First-principles data

Q: What does r2SCAN+D4 give for Al<sub>2</sub>In<sub>2</sub>PSbAs<sub>2</sub> (space group Pm, #6) (remark: doubtful)?
A: The directionally averaged hole effective mass (harmonic mean) is 0.185 m_0.

Task: estimate the SCAN+rVV10 result for CuPt-type In<sub>0.5</sub>Al<sub>0.5</sub>P.
Answer: V/N 22.7 A^3/atom

Q: What does PET-OMAD-S (machine-learned potential) give for InScPbCa (space group F-43m, #216)?
A: The G<sub>Hill</sub> is 10.31 GPa, the Young's modulus (Voigt–Reuss–Hill average) is 28.88 GPa, the C<sub>11</sub> is 50.04 GPa, the C<sub>12</sub> is 47.55 GPa, the C<sub>44</sub> is 28.68 GPa and the ν (Hill average) is 0.401.

Task: estimate the DFT (r2SCAN) result for cubic V₂MoCr (space group Fm-3m, #225) (+1.5% [110] uniaxial strain).
Answer: wavenumber of the lowest-lying optical phonon at the Brillouin zone centre (negative if imaginary) 238.0 cm^-1

Task: estimate the HSE12s result for Hg<sub>4</sub>Zn<sub>2</sub>Se<sub>5</sub>Te (space group P3m1, #156).
Answer: calculated band gap 0.00 eV

Task: estimate the DFT (PBEsol) result for Zn<sub>4</sub>Cu<sub>2</sub>GeSi (space group P-6m2, #187).
Answer: E<sub>form</sub> 0.12 eV per atom

Task: estimate the DFT (PBEsol) result for AgRb<sub>4</sub>CsO<sub>2</sub>Te (space group P4/mmm, #123).
Answer: bulk elastic modulus 22 GPa

Task: estimate the DFT (PBEsol) result for Zn<sub>3</sub>Ni<sub>2</sub>Rh (space group P4/mmm, #123).
Answer: E<sub>form</sub> -0.31 eV per atom

Task: estimate the DFT (r2SCAN) result for K<sub>3</sub>ClBr<sub>2</sub> (space group P-3m1, #164) (remark: without LO-TO splitting).
Answer: highest-frequency Γ mode without LO–TO splitting 169 cm^-1

Task: estimate the Stillinger-Weber (force field) result for Hg<sub>2</sub>Cd<sub>4</sub>Se<sub>2</sub>TeS<sub>3</sub> (space group C2, #5).
Answer: bulk elastic modulus 56 GPa

Q: What does MACE-MPA-0 (machine-learned potential) give for Co<sub>2</sub>WTa<sub>3</sub> (space group Fmm2, #42) (+0.75% (001) biaxial strain) (remark: without LO-TO splitting)?
A: The highest-frequency Γ mode without LO–TO splitting is 218 cm^-1.

Task: estimate the DFT (LDA) result for SrMg4O5 (space group C2/m).
Answer: directionally averaged hole effective mass (harmonic mean) 0.907 m_0

Task: estimate the DFT (PBEsol) result for Ga<sub>2</sub>Cu<sub>3</sub>Ni (space group P-3m1, #164).
Answer: C<sub>33</sub> 257.8 GPa, C<sub>44</sub> 38.54 GPa, ν (Hill average) 0.382, aggregate compressional wave velocity V<sub>P</sub> 4.631 km s⁻¹, polycrystalline transverse sound velocity 2.022 km s⁻¹ and Θ<sub>D</sub> (elastic) 293.4 K

Q: What does DFT (r2SCAN) give for CsKNa3H5 (space group Cm)?
A: The electron band mass is 0.72 m_0.

Q: What does DFT (PBEsol) give for Zn<sub>2</sub>Ti<sub>3</sub>Si (space group P4/mmm, #123)?
A: The V/N is 14.5 A^3/atom.

Q: What does DFT (PBEsol) give for dititanium carbide (space group Cmcm, #63)?
A: The E<sub>form</sub> is -0.65 eV per atom.

Q: What does rev-vdW-DF2 give for MoTiSi<sub>4</sub> (space group C2/m, #12) (remark: doubtful: it includes the strain energy of another functional's geometry)?
A: The E<sub>form</sub> is -0.43 eV per atom.

Task: estimate the hybrid DFT (HSE06) result for HgPbSTe (space group Pmm2, #25).
Answer: electron band mass 0.41 m_0

Task: estimate the DFT (r2SCAN) result for AlHfTi<sub>6</sub> (space group P-6m2, #187).
Answer: ρ<sub>calc</sub> 5.775 g/cm³, average nearest-neighbor distance 2.893 angstrom, cell parameter a 5.910 angstrom, cell length c 4.684 angstrom, mean Al–neighbor distance (12 nearest neighbors) 2.920 angstrom and mean Hf–neighbor distance (12 nearest neighbors) 2.931 angstrom

Q: What does r2SCAN+D3(BJ) give for orthorhombic Sb2Se3 (space group Pnma) (-1% biaxial strain in the (100) plane)?
A: The elastic strain energy is 1.301 meV atom⁻¹ and the avg. in-plane stress (+ = tension) is -0.757 GPa.

Q: What does r2SCAN0 give for Sn<sub>2</sub>Cs<sub>2</sub>O<sub>3</sub> (space group R-3m, #166)?
A: The calculated minimum vertical band gap is 2.478 eV.

Task: estimate the RPA@r2SCAN result for BiIrTi (space group F-43m, #216).
Answer: E<sub>form</sub> -0.51 eV per atom

Q: What does hybrid DFT (HSE06) give for Zn<sub>2</sub>Fe<sub>2</sub>OSe<sub>3</sub> (space group C222, #21)?
A: The V/N is 20.0 A^3/atom.

Q: What does SOGGA11-X give for GeSi5 (space group Imm2) (-1.5% uniaxial strain along [010])?
A: The calculated minimum vertical band gap is 3.404 eV.

Task: estimate the DFT (r2SCAN) result for La<sub>6</sub>As<sub>2</sub>SbBi<sub>3</sub> (space group C2/m, #12) (under 6 GPa pressure) (remark: without LO-TO splitting).
Answer: highest-frequency Γ mode without LO–TO splitting 167 cm^-1

Q: What does hybrid DFT (HSE06) give for Zn<sub>5</sub>Cd<sub>2</sub>S<sub>4</sub>Se<sub>3</sub> (space group R3m, #160)?
A: The calculated band gap is 1.70 eV.

Q: What does hybrid DFT (HSE06) give for AlSc<sub>6</sub>N<sub>7</sub> (space group Immm, #71) (+1.6% (001) biaxial strain, out-of-plane dimension fixed)?
A: The average nearest-neighbor distance is 2.210 angstrom, the minimum first-shell distance around N is 2.145 angstrom and the maximum distance from N to its first-shell neighbors is 2.276 angstrom.

Task: estimate the DFT (PBEsol) result for Au<sub>2</sub>Ba (space group P6/mmm, #191) (remark: without LO-TO splitting).
Answer: highest-frequency Γ mode without LO–TO splitting 112 cm^-1

Q: What does DFT (PBEsol) give for LiAu (space group P2<sub>1</sub>3, #198) (cell parameters taken from AuZn)?
A: The near-Fermi-level density of states (DOS, window half-width ≈ 0.2 eV) is 0.237 states/eV per atom.

Q: What does DFT (PBEsol) give for Nb2Mn3Sn (space group R-3m) (on the lattice of Nb2Mn3Ge)?
A: The net spin moment is 0.47 Bohr magnetons per atom.

Q: What does WC give for GaO (space group P63mc)?
A: The V/N is 13.7 A^3/atom.

Task: estimate the AM05 result for Zn<sub>6</sub>Pd<sub>3</sub>TiZr<sub>2</sub> (space group Imm2, #44) (remark: doubtful: it includes the strain energy of another functional's geometry).
Answer: E<sub>form</sub> -0.45 eV per atom